formula  symmetry  case  theory  remark  result
wurtzite aluminium nitride  -  pair made of a gallium substitutional on aluminum and a native nitrogen interstitial ($\mathrm{Ga_{Al}}$–$\mathrm{N_{i}}$), charge +2, spin 1/2, about C1 symmetry  PBEsol on HSE06 geometries  -  net spin on all the Al atoms 0.09 electrons; net spin on all the Ga atoms 0.00 electrons; net spin on all the N atoms 0.91 electrons
α-aluminium oxide  -  pair made of a gallium substitutional on aluminum and a vacant oxygen site ($\mathrm{Ga_{Al}}$–$\mathrm{Va_{O}}$), charge +1, spin 1/2, about C1 symmetry  DD-PBE0 on HSE06 geometries  this charge is never the stable one  net spin on all the Al atoms 0.31 electrons; net spin on all the Ga atoms 0.33 electrons; net spin on all the O atoms 0.36 electrons
disilicon dinitride oxide  Cmc2$_1$  pair made of an aluminum substitutional on silicon and an aluminum substitutional on silicon ($\mathrm{Al_{Si}}$–$\mathrm{Al_{Si}}$), charge 0, spin 1, about C1 symmetry  PBEsol on HSE06 geometries  -  net spin on all the Al atoms 0.00 electrons; net spin on all the N atoms 1.77 electrons; net spin on all the O atoms 0.22 electrons; net spin on all the Si atoms 0.01 electrons
C  Fd-3m  Al on C's site next to a vacancy of C, charge -2, spin 1/2, about C2h symmetry  PBEsol on HSE06 geometries  not a gapped ground state in this method  net spin on all the Al atoms 0.04 electrons; net spin on all the C atoms 0.96 electrons
rutile SnO2  P42/mnm  Al on Sn's site next to Al on Sn's site, charge -1, spin 1/2, about Cs symmetry  PBEsol on HSE06 geometries  -  net spin on all the Al atoms -0.01 electrons; net spin on all the O atoms 1.03 electrons; net spin on all the Sn atoms -0.02 electrons
anatase (titania)  -  pair made of an aluminum substitutional on titanium and a fluorine substitutional on oxygen ($\mathrm{Al_{Ti}}$–$\mathrm{F_{O}}$), charge +1, spin 1/2, about C1 symmetry  r2SCAN on HSE06 geometries  a lower, rearranged state exists  net spin on all the Al atoms -0.01 electrons; net spin on all the F atoms 0.01 electrons; net spin on all the O atoms 1.04 electrons; net spin on all the Ti atoms -0.05 electrons
hexagonal lanthanum(III) oxide  P$\bar{3}$m1  pair made of an aluminum substitutional on lanthanum and an yttrium substitutional on lanthanum ($\mathrm{Al_{La}}$–$\mathrm{Y_{La}}$), charge +1, spin 1/2, about C1 symmetry  PBEsol on HSE06 geometries  a lower, rearranged state exists  net spin on all the Al atoms 0.00 electrons; net spin on all the La atoms 0.00 electrons; net spin on all the O atoms 1.01 electrons; net spin on all the Y atoms -0.01 electrons
HfSiO4  I41/amd  Al on Si's site next to Al on Si's site, charge -1, spin 1/2, about Cs symmetry  HSE06  this charge is never the stable one  net spin on all the Al atoms -0.01 electrons; net spin on all the Hf atoms -0.02 electrons; net spin on all the O atoms 1.03 electrons; net spin on all the Si atoms 0.00 electrons